{"compound": "lithium molybdenum iron phosphide Li4MoFe3P4", "space_group": "Amm2, #38", "method": "PBE", "E_form [eV per atom]": -0.60}
{"compound": "hafnium molybdenum nitride HfMo2N3", "space_group": "Immm, #71", "method": "PBEsol", "E_form [eV per atom]": -0.89}
{"compound": "thallium tantalum oxide TlTaO4", "space_group": "Cmc21, #36", "method": "MACE-MPA-0 (machine-learned potential)", "E_form [eV per atom]": -2.07}
{"compound": "rutile-type tantalum(IV) oxide", "method": "WC", "remark": "doubtful: it includes the strain energy of another functional's geometry", "E_form [eV per atom]": -2.65}
{"compound": "tin zinc oxide SnZnO2", "space_group": "P21/m, #11", "method": "LDA", "remark": "doubtful: it includes the strain energy of another functional's geometry", "E_form [eV per atom]": -1.46}
{"compound": "ordered PbS0.5Se0.5", "space_group": "P4/mmm, #123", "method": "optB88-vdW", "E_form [eV per atom]": -0.67}
{"compound": "SnTi2O6", "space_group": "C222", "method": "PBE", "E_form [eV per atom]": -2.46}
{"compound": "potassium lanthanum hafnium oxide KLaHf2O6", "space_group": "P4/mmm, #123", "method": "PBE", "E_form [eV per atom]": -3.22}
{"compound": "calcium cobalt tin oxide CaCo2SnO6", "space_group": "R32, #155", "method": "BLYP", "remark": "doubtful: it includes the strain energy of another functional's geometry", "E_form [eV per atom]": -1.48}
{"compound": "ordered InSe0.75S0.25", "system": "isolated sheet", "method": "LAK", "remark": "doubtful: it includes the strain energy of another functional's geometry", "E_form [eV per atom]": -0.72}
{"compound": "Cs4F2ICl", "space_group": "P4/mbm, #127", "method": "PBEsol", "E_form [eV per atom]": -2.18}
{"compound": "Y2Ni3PCl", "space_group": "R3m", "method": "LDA", "remark": "doubtful: it includes the strain energy of another functional's geometry", "E_form [eV per atom]": -0.70}
{"compound": "iridium palladium silicide IrPdSi2", "space_group": "Pmn21, #31", "method": "PBEsol", "E_form [eV per atom]": -0.71}
{"compound": "HfSiCSn", "space_group": "R3m, #160", "method": "PBE+rVV10L", "remark": "doubtful: it includes the strain energy of another functional's geometry", "E_form [eV per atom]": 0.22}
{"compound": "scandium orthoaluminate", "space_group": "C2/m, #12", "method": "PBEsol", "E_form [eV per atom]": -3.36}
{"compound": "In4Ga2NAs5", "space_group": "C2", "method": "PBE+D3(BJ)", "E_form [eV per atom]": -0.11}